DFT results

## AlB2-type MnB<sub>2</sub> (space group P6/mmm), -0.75% uniaxial strain along [1-100]
MACE-MPA-0 (machine-learned potential) results
ω<sub>max</sub>(Γ) of the simulation cell: 887.0 cm^-1
E<sub>strain</sub>: 0.592 meV atom⁻¹
stress along the uniaxial loading direction (positive for tension): -3.539 GPa